DFT results

At the optB88-vdW level, W on the Nb site in NbPd₂ [Immm] (20% W substitution) shows a DOS near E_F (about ±0.4 eV) of 0.623 states/eV per atom.
According to BEEF-vdW, W₂NCl₈ [P1̄] has a DOS near E_F (about ±0.4 eV) of 0.595 states/eV per atom.
According to AM05, a neutral Sn-on-Ga antisite defect (4-fold site) in Ca₂Au₄Ga₃Sn [P4̄m2] (30-atom simulation cell) has a DOS near E_F (about ±0.4 eV) of 0.395 states/eV per atom.
At the r²SCAN+rVV10+SOC level, Sc4IrPd3 [P4/mmm] shows a DOS near E_F (about ±0.4 eV) of 0.587 states/eV per atom.
At the r2SCAN level, a neutral Hf vacancy (site 3 of 3) in Hf₆VC₇ [C2/m] (42-atom simulation cell) (remark: doubtful: the average over energy may be far from the value at the Fermi level itself, and can even change the other way) shows a DOS near E_F (about ±0.4 eV) of 0.211 states/eV per atom.
At the rVV10 level, Nb₁₀SeO₃ [Amm2] (remark: doubtful) shows a DOS near E_F (about ±0.4 eV) of 0.758 states/eV per atom.
According to PBEsol, As on the Si site (next to 2 Ir, 2 Ni, 2 Pt and 2 Si) in IrPtNi₂Si₄ [Pm] (12.5% As substitution) has a DOS near E_F (about ±0.4 eV) of 0.295 states/eV per atom.
At the v2-sregTM level, B on the C site in alpha-Nb₂C [Pnma] (1 in every 8 substituted) shows a DOS near E_F (about ±0.4 eV) of 0.573 states/eV per atom.
At the r2SCAN level, a neutral La-on-Ca antisite defect in CaLa₄Te₅ [I4/mmm] (50-atom simulation cell) shows a DOS near E_F (about ±0.4 eV) of 0.613 states/eV per atom.
According to PBEsol, Fe on the Ru site (site 1 of 2) in Ru₄RhAl₅ [P4/mmm] (1 in every 16 substituted) has a DOS near E_F (about ±0.4 eV) of 0.644 states/eV per atom, a spin polarisation of the electronic states near the Fermi level of -8.89 %, a total magnetic moment per cell of 1.437 μ_B and a highest spin moment of any atom of 1.376 μ_B.
According to PBEsol, Bi substituting for Te in Cu2NiZnTe4 [I-42m] (1 in 16) has a DOS near E_F (about ±0.4 eV) of 0.665 states/eV per atom.
According to LAK, a neutral Zr-on-Mo antisite defect in C15 ZrMo₂ (24-atom simulation cell) has a DOS near E_F (about ±0.4 eV) of 0.649 states/eV per atom.
At the EV93 level, Be₂Cd₂SnPb₃As₈ [C2] shows a DOS near E_F (about ±0.4 eV) of 0.104 states/eV per atom.
According to PBEsol, Mn on the Cu site in LaNi₃Cu₂ [P6/mmm] (1 in every 12 substituted) has a DOS near E_F (about ±0.4 eV) of 0.699 states/eV per atom, a spin polarisation of the electronic states near the Fermi level of -6.52 %, a total magnetic moment per cell of 4.333 μ_B and a highest spin moment of any atom of 3.139 μ_B.
At the optB88-vdW level, Zr on the Ta site in CrB-type TaB (1 in every 14 substituted) shows a DOS near E_F (about ±0.4 eV) of 0.199 states/eV per atom.
According to r2SCAN, SrSc₂FeO₆ [R3̄] has a DOS near E_F (about ±0.4 eV) of 0.276 states/eV per atom, a spin polarisation of the electronic states near the Fermi level of 99.75 % and a highest spin moment of any atom of 3.425 μ_B.
According to r²SCAN-L, Nb on the Hf site in CaHfIr [P4/nmm] (1 in every 8 substituted) has a DOS near E_F (about ±0.4 eV) of 0.882 states/eV per atom.
At the TM level, a neutral Co vacancy (4-fold site) in TiCo₂NiSi₂ [Pmn2₁] (24-atom simulation cell) shows a DOS near E_F (about ±0.4 eV) of 0.709 states/eV per atom.
At the r2SCAN level, Zn substituting for Co (site 1 of 4) in Fe3Co7 [P-6m2] (14.3% Zn) shows a DOS near E_F (about ±0.4 eV) of 0.860 states/eV per atom, a spin polarisation of the electronic states near the Fermi level of -67.58 %, a total magnetic moment per cell of 18.16 μ_B and a highest spin moment of any atom of 2.730 μ_B.
At the vdW-DF3-opt2 level, Ag₃BiO₄ [P4̄3n] shows a DOS near E_F (about ±0.4 eV) of 0.461 states/eV per atom.
At the r²SCAN+rVV10 level, Mn₂Fe₃Ga₃ [Pmmm] shows a DOS near E_F (about ±0.4 eV) of 0.548 states/eV per atom, a spin polarisation of the electronic states near the Fermi level of -28.11 % and a highest spin moment of any atom of 3.141 μ_B.
According to r²SCAN+rVV10, a neutral native Pt interstitial in RaPtBiO₆ [P312] (27-atom simulation cell) has a DOS near E_F (about ±0.4 eV) of 0.564 states/eV per atom.
At the HSE03 level, TiPt₂CuAl₂ [P2/m] shows a DOS near E_F (about ±0.4 eV) of 0.344 states/eV per atom.
According to r²SCAN+SOC, a neutral Al-on-Ga antisite defect (site 2 of 2) in Ir₄Ga₃Al [P4/mmm] (32-atom simulation cell) has a DOS near E_F (about ±0.4 eV) of 0.297 states/eV per atom.